DFT results

RPBE on r²SCAN geometries run on Re on W's site in amorphous W4N, mean over sites (remark: not checked against measurements; a learned potential made the glass; sites were chosen for an easy hop of the host's atom) finished: migration energy for exchange with a neighbouring W vacancy = 0.93 eV
DD-PBE0 on HSE06 geometries run on zinc blende GaP (space group F4̄3m), gallium antisite on the phosphorus site (Ga_{P}), charge -1, spin 1/2, about Cs symmetry, nucleus: Ga with 1 Ga at 2.35 Å and 3 P at 2.37 to 2.38 Å, 2.35 Å from the atom with the most spin (remark: the isotropic part lacks core polarization) finished: ⁶⁹Ga isotropic hyperfine coupling = -53.9 MHz, Ga-69 dipolar hyperfine constant A_dip (A∥ = A_iso + 2A_dip) = -0.39 MHz
PBEsol run on diffusion of the interstitial C along the coincidence interface of NiAl(110) with N-terminated wurtzite AlN(000-1), matched at 8:11 surface cells, rotated by 12.4°, AlN strained by 3.7% and -2.7% (remark: the same calculation in r2SCAN missed its lab check; an idealized interface; some host atoms leave their sites in the lowest form) finished: E_segr vs the same defect in bulk NiAl (<0 = bound) = -1.82 eV
r²SCAN on HSE06 geometries run on HfO₂ (space group Pca2₁), complex of a vacant oxygen site and hafnium-site lanthanum (Va_{O}–La_{Hf}), charge 0, spin 1/2, on the O site with 3 Hf at a mean 2.10 Å, about C1 symmetry, nucleus: Hf with 6 O at 2.04 to 2.20 Å, with the most spin (remark: the electron may be partly the host's own) finished: site spin magnetisation (Voronoi-cell integration) = 0.266 electrons
r²SCAN run on diffusion of the pair of substitutional Sb and a vacancy on Si sites along the Σ5 (310)[001] symmetric tilt grain boundary in fluorite CoSi2 (remark: not checked against measurements) finished: E_segr vs the same defect in bulk CoSi₂ (<0 = bound) = -2.44 eV
PBEsol on HSE06 geometries run on theta-Al₂O₃ (space group C2/m), complex of an interstitial hydrogen atom and oxygen-site nitrogen (Hᵢ–N_{O}), charge +1, spin 1/2, on the O site with 3 Al at a mean 1.79 Å, about C1 symmetry, nucleus: O with 3 Al at 1.75 to 1.89 Å, 2.6 Å from the atom with the most spin (remark: this charge is never the stable one) finished: ¹⁷O A_iso = -18.8 MHz, anisotropic part b of the ¹⁷O hyperfine interaction (A∥ = a_iso + 2b) = -13.0 MHz, ¹⁷O quadrupole coupling constant = 2.54 MHz, site spin magnetisation (Voronoi-cell integration) = 0.079 electrons
HISS run on SiO₂ on Si₀.₇₅Ge₀.₂₅(001) pseudomorphic to Si, Si dangling bond (backed by two Si and one Ge, a centre of the Pb family) with added H near the interface, d_int = 0.9 Å (in Si₀.₇₅Ge₀.₂₅, from interface #1) (remark: one site in one model; a lower structure may be missing; the same calculation in HSE06 missed its lab check) finished: Eb(H) at constant q = 0 (vs. free H atom, Eb > 0 means bound) = 3.51 eV, binding energy with respect to free atomic hydrogen (positive if favorable) for a Fermi level at the Si₀.₇₅Ge₀.₂₅ valence band edge = 3.51 eV, BE w.r.t. free H atom (positive = bound, midgap EF in Si₀.₇₅Ge₀.₂₅) = 3.51 eV, hydrogen binding energy referenced to the isolated atom in the n-type limit (Fermi energy at the CBM of Si₀.₇₅Ge₀.₂₅, positive if favorable) = 3.22 eV
PBEsol ΔSCF on r²SCAN+rVV10 geometries run on bare Mo(110), C atom (in C10H9Ni; bonded to 2 C, and to 3 Mo of the surface) of reacted NiCp2 (split into C10H9Ni (on Mo) and H (on Mo)), coverage 0.89 per nm² (remark: not checked against measurements; other products may be lower) finished: shift in C 1s core ionisation energy (binding energy plus adsorbate-free surface work function) relative to carbon attached to 4 H in CH₄ gas = -2.22 eV
r²SCAN run on rhombohedral LaAlO3 (space group R-3c), Ag migration by the interstitial mechanism, path: the lowest for long-range travel, charge +2 (remark: not checked against measurements) finished: migration barrier = 1.95 eV
ωB97M-V/C-PCM//B3LYP-D4 run on hydrolytic splitting of the Ge–Ge bond of the Ge model cluster GeH₂(OH)-GeH₃ in water with the help of NH₃, associative pathway, 3 additional explicit waters, etchant concentration 1 mol/L (remark: this method missed its lab check; in ωB97M-V/SMD it lies below a neighboring minimum, so is no barrier from that side) finished: Gibbs free energy of the first transition state (Ge-O bond formation and H transfer) relative to the separated reactants at 25 °C = 48.0 kJ/mol
RPBE on r²SCAN+rVV10 geometries run on Mo(110)/w-Al₀.₆₇Sc₀.₃₃N(0001)/Mo(110) capacitor in short circuit, 8 cation planes thick, ordered alloy with zigzag chains of the rarer cation, bcc Mo strained to fit the film, single domain, with Si in place of all the outermost cations at its top interface, polarized toward the top interface (remark: not checked against measurements) finished: out-of-plane E-field in the film (negative if depolarizing) = 5.3 MV/cm
r²SCAN run on a-In–Ga–Zn–O with cation ratio In:Ga:Zn = 1:4:1, O atom (bonded to 1 In, 2 Ga and 1 Zn; 3.02 Å from the defect) at interstitial H (charge -1; as a hydroxyl; nearest metals Ga at 2.3 Å, Ga at 2.5 Å, Ga at 2.5 Å, Ga at 2.6 Å and Ga at 2.7 Å) (remark: such values missed their lab check; a learned potential made the glass; it may ionize in a larger cell; metals trap two of the electrons, and in HSE06 such forms are almost never as stable as charge +1) finished: oxygen-17 quadrupolar coupling C_Q = 1.54 MHz, EFG asymmetry parameter η = 0.60